We ran HSE06 + spin-orbit coupling on the junction between In0.5Ga0.5As0.3125P0.6875 and InxGa1−xAs (x = 0.25) on In0.25Al0.75As(001) and found that its conduction band lineup (second layer measured from the first layer) is -0.280 eV, its valence band lineup (first layer measured from the second layer) is -0.267 eV, its calculated band gap E_g of the first layer is 1.41 eV and its calculated band gap E_g of the second layer is 0.860 eV.
We ran HSE06 + spin-orbit coupling on AlN/Al0.6875Ga0.3125N on AlN(0001) and found that its conduction band lineup (second layer measured from the first layer) is -0.562 eV, its calculated band gap E_g of the first layer is 5.64 eV and its calculated band gap E_g of the second layer is 4.80 eV.